First-principles data

We ran r²SCAN with spin–orbit coupling on holes in LaCO (space group No. 12) and found that its peak τ-scaled power factor σS²/τ at room temperature is 15 ×10¹⁰ W/(m K² s), its peak τ-scaled power factor σS²/τ at 600 K is 32 ×10¹⁰ W/(m K² s) and its peak τ-scaled power factor σS²/τ at 900 K is 40 ×10¹⁰ W/(m K² s). When electrons in the conduction band of spinel zinc aluminum selenide is calculated with r²SCAN with spin–orbit coupling, the peak τ-scaled power factor σS²/τ at room temperature is 9.6 ×10¹⁰ W/(m K² s), the peak τ-scaled power factor σS²/τ at 600 K is 27 ×10¹⁰ W/(m K² s) and the peak τ-scaled power factor σS²/τ at 900 K is 51 ×10¹⁰ W/(m K² s). When holes in scandium indium oxide (ScInO3) (space group No. 62) is calculated with r²SCAN with spin–orbit coupling, the peak τ-scaled power factor σS²/τ at room temperature is 7.2 ×10¹⁰ W/(m K² s), the peak τ-scaled power factor σS²/τ at 600 K is 19 ×10¹⁰ W/(m K² s) and the peak τ-scaled power factor σS²/τ at 900 K is 29 ×10¹⁰ W/(m K² s). When electrons in the conduction band of CdC10N2H8I2 (space group No. 65) is calculated with r²SCAN with spin–orbit coupling, the peak τ-scaled power factor σS²/τ at room temperature is 4.9 ×10¹⁰ W/(m K² s), the peak τ-scaled power factor σS²/τ at 600 K is 7.2 ×10¹⁰ W/(m K² s) and the peak τ-scaled power factor σS²/τ at 900 K is 8.0 ×10¹⁰ W/(m K² s).